| Crystal | Symmetry | Theory | Remark | Electron effective mass [electron masses] |
|---|---|---|---|---|
| W4S3Se5 | Cm, #8 | DFT (LDA) | doubtful | 0.47 |